{"compound": "ordered InP0.5Sb0.5", "space_group": "P-4m2", "system": "applied [100]–[001] shear of +2.4%", "method": "PET-OMat-S (machine-learned potential)", "strain energy [meV per atom]": 1.801, "shearing stress [GPa]": 0.742}
{"compound": "BaCdCl2F2", "space_group": "R-3m", "method": "BLYP", "formation energy per atom [eV per atom]": -2.22}
{"compound": "ordered LiMg0.5Cd0.5", "space_group": "P63/mmc", "method": "DFT (PBEsol)", "mass per unit volume [g cm⁻³]": 3.010, "average nearest-neighbour interatomic distance [Å]": 2.746, "lattice parameter a [Å]": 4.833, "c-axis length [Å]": 8.214, "average nearest-neighbor distance at the 11-coordinate Cd site [Å]": 2.954}
{"compound": "AlBN2", "space_group": "P-6m2", "method": "r2SCAN meta-GGA", "calculated Eg^dir [eV]": 2.854}